Computed values

crystal	symmetry	system	functional	remark	calculated electronic gap between occupied and empty levels [eV]
Zn6S2Se3Te	Cm	point defect V(Zn)⁰ (site 6 of 6), 36-atom supercell	DFT-HSE06	doubtful: the run may have ended in a false, metastable or unconverged electronic or spin state	0.000
Y2OBr2	-	neutral Br vacancy (4-fold site) in a sheet, 20-atom cell	DFT-HSE06	-	0.000